adsorbed CH3OH on the Ni-terminated (100) surface of δ-Ni2Si (axis convention b < a < c); optB88-vdW//rev-vdW-DF2 (remark: the same calculation in rev-vdW-DF2 missed its lab check); adsorption energy (negative if bound): -0.86 eV; formation energy (against CH4(g), H2O(g) and H2(g)): 0.29 eV
an O vacancy in amorphous In-Ga-Zn oxide (In:Ga:Zn = 1:1:4), 156-atom sample no. 1; HSE06 (relaxed in HSE06) + transition-state theory with r2SCAN prefactors (remark: a learned potential made the glass; not checked against measurements; the highest saddle's energy is only estimated); log10 of the defect's diffusivity in cm²/s (at 100 °C, Fermi level at the conduction band minimum, with trapping at charge 0): -24.2; log10 of the defect's diffusivity in cm²/s (at 200 °C, Fermi level at the conduction band minimum, with trapping at charge 0): -19.4; log10 of the defect's diffusivity in cm²/s (at 300 °C, Fermi level at the conduction band minimum, with trapping at charge 0): -16.3; log10 of the defect's diffusivity in cm²/s (at 400 °C, Fermi level at the conduction band minimum, with trapping at charge 0): -14.1
free pair of neutral zinc and yttrium atoms, lowest state found, impact parameter b = 0, vs. E_cm; scalar-relativistic r2SCAN (remark: not checked against measurements); distance of closest approach (at 1000 eV): 0.607 Å; distance of closest approach (at 3000 eV): 0.4245 Å
Si44O66 model of amorphous SiOₓ with x = 1.5, one H2O molecule, at the saddle point of the hop through one cell's limiting aperture, a ring window of 6 Si and 6 O atoms, centered 2.13 Å from the closest atom of the undeformed glass, nearest contact H–O 1.79 Å; r2SCAN+rVV10 (remark: the glass is a bond-switching model); Bader charge of the molecule: 0.00 e; longest bond length in the molecule: 0.971 Å; largest displacement of an atom of the glass: 0.34 Å; strain energy of the glass: 0.56 eV